Computed values

Formula; Symmetry; Functional; Remark; Magnetic moment [μ_B/atom]
B2 YCu; -; r2SCAN; -; 0.00
rhombohedral Rh4As3Te2; R3m, No. 160; r2SCAN; -; 0.00
rhombohedral Fe4CoSi5; R-3m, No. 166; r2SCAN; the magnetic order is undecided; 0.14
monoclinic MgAlF5; C2/c, No. 15; r2SCAN; -; 0.00
rhombohedral Mg3Cu4In2; R-3m, No. 166; r2SCAN; -; 0.00
trigonal CsPd3Tl2; P-3m1, No. 164; r2SCAN+rVV10; -; 0.00
orthorhombic YIr2B2; Fddd, No. 70; r2SCAN; -; 0.00
NaNbN2; R-3m; r2SCAN; -; 0.00
rhombohedral RbAcTe2; R-3m, No. 166; r2SCAN+rVV10; -; 0.00
O3-lithium cobaltate; -; r2SCAN; -; 0.00
HfAu2; I4/mmm; r2SCAN; the magnetic order is undecided; 0.06
tetragonal Tm2Pd2Pb; P4/mbm, No. 127; r2SCAN; 4f moments left out; 0.00